Task: estimate the HSE06 hybrid DFT result for In₃Y₂LaSe₆ in C2/m (C2/m ordered phase, 67% dissimilar pairs).
Answer: mean atomic volume 29.7 Å³ per atom

Q: What does HSE06 hybrid DFT give for ordered In₀.₈₇₅Al₀.₁₂₅Sb in Pmm2 (remark: doubtful: it includes the strain energy of another functional's geometry)?
A: The formation energy from the elements is 0.01 eV per atom.